Calculated properties

Q: What does r2SCAN+rVV10 give for NaMgSbTe3 (P21/m)?
A: The band centre from the valence band top (filled shells, Te 5p) is -1.99 eV.

Q: What does HSE give for GaSF (Pmn21)?
A: The calculated least direct gap is 4.87 eV and the calculated band gap with spin-orbit coupling is 4.79 eV.

Task: estimate the r²SCAN result for tetragonal Ga$_2$Ni$_9$Mo (P4/mmm).
Answer: states at the Fermi level 0.38 per eV per atom

Q: What does r²SCAN give for hexagonal Ti$_4$C$_3$Sb (P6$_3$/mmc)?
A: The wavelength (dip in reflectance) is 470 nm and the reflectance (dip in reflectance) is 43 %.

Q: What does r²SCAN give for MnFe3 (I4/mmm)?
A: The shear modulus is 69.4 GPa, the Young's modulus is 179 GPa, the Poisson ratio is 0.29, the density is 7.33 g/cm³, the hydrostatic bulk modulus is 144 GPa and the universal anisotropy index is 3.4.

Task: estimate the r²SCAN result for tetragonal Pt$_6$MnGe (P4/mmm).
Answer: shear modulus 72.9 GPa, Young's modulus 197 GPa, Poisson ratio 0.35, density 17.8 g/cm³, hydrostatic bulk modulus 226 GPa and universal anisotropy index 0.24

Task: estimate the r2SCAN+rVV10 result for triclinic C$_9$H$_9$Br$_3$N$_2$O$_3$ (P$\bar{1}$).
Answer: elastic constant (C44) 9.0 GPa, elastic constant (C55) 9.3 GPa, elastic constant (C66) 13.6 GPa, elastic constant (C14) 2.3 GPa, elastic constant (C15) -10.2 GPa and elastic constant (C16) 7.1 GPa

Q: What does r2SCAN+rVV10 shifted to the HSE06 gap give for monoclinic Y$_2$LaNa$_3$Te$_6$ (C2/m)?
A: The calculated onset above band gap is 0.89 eV, the onset of direct absorption at 10 per μm is 2.96 eV, the direct absorption at 589 nm is 0.00 per μm and the efficiency of an ideal solar cell 0.5 μm thick by direct absorption is 5.3 %.